Computed values

SnTaTi2 (P4_2/mmc, tetragonal), neutral Sn vacancy defect (VSn), supercell size: 32 atoms, reference: pure elements by DFT-HSE06 (remark: doubtful: it includes the strain energy of another functional's geometry) → defect formation enthalpy ΔHf 4.57 eV
Ga4AlPSb4 (Imm2), (100) surface, 4.2 Å film by DFT-r2SCAN → surface formation energy 0.50 J/m^2
ZrRhZnIn (F-43m) by SevenNet-l3i5 (machine-learned potential) → average volume per atom 17.6 Å3/atom
V7Fe6 (R-3m), (10-11) surface, 8.0 Å film by DFT-r2SCAN (remark: doubtful) → surface formation energy 2.75 J/m^2
KYO2 (P63/mmc), (11-20) surface, 5.1 Å film by DFT-HSE06 → ionisation energy 3.73 eV
Cu2Al (P-3m1), (10-10) surface, 10.7 Å film by EAM (force field) (remark: doubtful: the cell's symmetry or starting geometry may have kept it from a lower structure) → surface formation energy 1.39 J/m^2
Bi2InY (P4/mmm, tetragonal), (110) facet, 5.9 Å slab by DFT-PBEsol → calculated electronic band gap 0.00 eV
GaIn2P2As (Cm, monoclinic), (010) facet, 4.1 Å slab by DFT-r2SCAN → surface formation energy 0.55 J/m^2
GaIn2As3 (Cmc2_1, orthorhombic), (100) facet, 4.1 Å slab by PET-OMat-S (machine-learned potential) → surface formation energy 0.36 J/m^2
Ni5Ir (Cm, monoclinic), (010) facet, 7.6 Å slab by DFT-PBEsol → magnetic moment per atom 0.66 μB per atom
Sn2Pb2SeTe3 (C2/m, monoclinic), (010) facet, 4.4 Å slab by HISS → calculated minimum direct energy gap 1.620 eV
ZnHf2C (R-3m, rhombohedral), (11-20) facet, 6.5 Å slab by SG4 → density of electronic states g(E) within roughly 0.2 eV on either side of the Fermi level 0.746 states/eV per atom